First-principles data

crystal & symmetry & functional & result \\
\hline
CaCu3MnRu3O12 & R-3 & r2SCAN+U & site moments (Cu) 0.57 μB; site moments (Mn) 3.55 μB; site moments (Ru) -1.13 μB \\
NiO₂Rb₃ & P4₁2₁2 & r²SCAN & site moments (Ni) 0.82 μB; site moments (O) 0.10 μB \\
cobalt(II) hydrogencyanamide & Pnnm & r²SCAN & site moments (Co) 2.53 μB \\
La₃Fe₄CmO₁₂ & Pm & r2SCAN+U & site moments (Cm) 6.41 μB \\
InNi₄Zr & F4̄3m & r²SCAN & site moments (Ni) 0.08 μB \\
HPu₃Sn & Pm3̄m & r²SCAN & site moments (Pu) 4.80 μB; site moments (Sn) -0.27 μB; site moments (H) 0.14 μB \\
I₆MgRbV & C2 & r2SCAN+U+rVV10 & site moments (V) 2.01 μB \\
Ga₂LaRu₃ & P6/mmm & r²SCAN & site moments (La) -0.11 μB; site moments (Ru) 0.86 μB \\
Cu₂Sc₃ & P4/mbm & r²SCAN & site moments (Cu) 0.04 μB \\
RhRuSi₂Sr₂ & P4̄m2 & r²SCAN & site moments (Sr) 0.06 μB \\
CoFe₂NRh & P4/mmm & r²SCAN & site moments (Fe) 2.81 μB; site moments (Co) 1.58 μB; site moments (Rh) 1.01 μB; site moments (N) 0.06 μB \\
Gd2CoSi2 & C2/m & r²SCAN & site moments (Co) -1.15 μB \\
Co2TiGe & Fm-3m & r²SCAN & site moments (Co) 1.20 μB; site moments (Ti) -0.18 μB; site moments (Ge) 0.03 μB \\
CoNi₂ & C2/m & r²SCAN & site moments (Co) 1.99 μB \\
KBaMnO4 & Pnma & r2SCAN+U & site moments (Mn) 1.53 μB \\
InLaY₆ & P4/mmm & r²SCAN & site moments (La) -0.05 μB; site moments (In) -0.04 μB \\